Mo1 Pt1 S4 (space group P2/m) / WC / density of states within about 0.2 eV of the Fermi energy: 0.560 states/eV per atom